DFT results

| Compound | Symmetry | Case | Method | Remark | Electron effective mass [electron masses] |
|---|---|---|---|---|---|
| antifluorite Li2Te | Fm-3m | at 1.5 GPa | DFT-PBEsol | - | 0.34 |
| Ba3Mn2O8 | R-3m | +1.5% uniaxial deformation along [0001] | r²SCAN+rVV10 | - | 1.69 |
| ordered ZnS0.5Se0.5 | P3m1 | - | DFT-PBEsol | - | 0.13 |
| SnC3O8 | C2 | - | mBJ | - | 0.88 |
| Cd2Be2S3Se | Pmm2 | - | PBE+D3 | - | 0.21 |
| TiSi2O6 | C222 | (001) biaxial strain, ε = +0.75% | DFT-PBE | doubtful | 3.20 |
| Ba2Al4AsP3 | P21 | -1.5% axial strain along [100] at fixed cross-section | DFT-PBE | doubtful: the k-points may have missed a band edge, or a crossing of bands | 0.54 |
| Al4B3P7 | Cm | - | DFT (LDA) | doubtful | 0.35 |